We ran PBE+D3 on In4AlGaN6 (Pc, No. 7) (m/n superlattice, m = 2, n = 2) (remark: doubtful: the gap is so narrow that the bands may be inverted) and found that its electron effective mass m* is 0.04 m₀.